Computed values

Formula & Case & Method & S 3p AO contribution to the ionized MO (vertical ionization) [%] & O 2p AO contribution to the ionized MO (vertical ionization) [%] & √⟨r²⟩ of the orbital emptied upon vertical ionization [angstrom] \\
\hline
gaseous S(OH)2 & name: dihydroxosulfur & ωB97M-V//ωB97X-D3(BJ) & 81 & 14 & 1.4 \\